Calculations on interstitial O at the metastable form of the coincidence interface of tetragonal MoSi2(110) with O-terminated α-quartz SiO2(0001) (site of lowest segregation energy, one solute atom per 1.59 nm², near-coincidence match of 9:7 surface cells, in-plane rotation 19°, misfit accommodated by straining SiO2 4.4% and 4%) with r²SCAN (remark: an idealized interface, with no sites tried inside the SiO2; the partner has distorted; the clean interface may be only metastable; the host has moments that may be an artifact) yield a minimum O-Si distance from the solute of 1.69 angstrom, a QTAIM charge of the O solute of -1.65 e and a volume of the Voronoi polyhedron around the O solute of 15.5 Å3.
Calculations on Nb at the Σ7 (21-30)[0001] symmetric tilt grain boundary in hcp Ru (one solute atom per 0.61 nm²) with r²SCAN (remark: only its sign was checked against measurements; the host has moments that may be an artifact) yield a ΔW_sep per solute atom (Rice-Wang), solute at the most stable site of either fracture surface, negative for embrittlement of 0.33 eV and a change in work of separation per area, solute in the most favourable surface site on either side of the fracture of 0.09 J/m2.
Calculations on a Si atom (bonded to 2 H and 2 I) of intact adsorbed SiH2I2 on bare Si(100), with buckled dimers (p(2×2)) (coverage 0.85 per nm²) with PBEsol ΔSCF on r2SCAN+rVV10 geometries (remark: its lab check passed, but had no case like this; at best metastable, as a reacted form is lower; less sure, as electrons probably drifted into a level that the hole pulls down) yield a Si 2p3/2 BE (vs. E_vac of the adsorbate-free surface, one-point calibration to experiment) of 106.73 eV and a Si 2p3/2 BE shift from the substrate signal of 2.39 eV.
With ωB97M-V//ωB97X-D3(BJ), we obtain for the gas-phase dissociative electron attachment e⁻ + Ru(allyl)Cl(CO) → RuCl(CO)⁻ + allyl (remark: not checked against measurements) a thermochemical threshold Eth(0 K) of 0.74 eV.
With HSE06, we obtain for C on S's site in wurtzite CdS (space group P63mc) (remark: a charge may not be stable; a further charge may be stable) a lowest value of q among the stable charge states of -2 e.
Calculations on an O atom (of a hydroxyl; neighbours Zn at 1.98 Å (which has 4 O), In at 2.15 Å (5 O), In at 2.49 Å (6 O); H at 1.020 Å; 1.02 Å from the defect) at interstitial H (charge +1; as a hydroxyl; nearest metals Zn at 2.3 Å, Ga at 2.5 Å, In at 2.6 Å, Zn at 2.8 Å and In at 2.9 Å) in low-density amorphous structure of InGaZnO4 at 5.53 grams per cubic centimetre with r²SCAN (remark: not checked against measurements; a learned potential made the glass; without the cell's charged background, about 0.2 eV higher per unit of positive charge; with the core hole its sign may differ) yield an O 1s BE shift (initial state only) vs. mean O BE of the defect-free film of 0.94 eV and a ΔEB(O 1s, initial state) with respect to the same site in the defect-free cell of 1.20 eV.
With rev-vdW-DF2, we obtain for a single C atom adsorbed on clean TiN(111) with Ti as the outermost layer (remark: the program warned about an electronic state) a d(ad–Ti), shortest, most stable site of 1.99 angstrom, a zad − z_top(clean) at the lowest-energy site of 1.20 angstrom, a QTAIM (Bader) charge at the minimum-energy site of -1.46 e and an absolute Hirshfeld spin moment of the adatom at its most stable site of 0.01 μB.
Calculations on strontium-doped Hf0.25Zr0.75O2 in the polar Pca2_1 phase, Sr on 3.12% of cation sites with compensating V_O on 1.56% of O sites (mechanically free, single Zr24Hf7SrO63 SQS, monodomain, long axis as 1, polarization as 3, sign of P taken from the fluorite reference) with PBEsol (remark: not checked against measurements) yield a stiffness tensor element c44 of 80 GPa, a stiffness tensor element c55 of 78 GPa and a stiffness tensor element c66 of 110 GPa.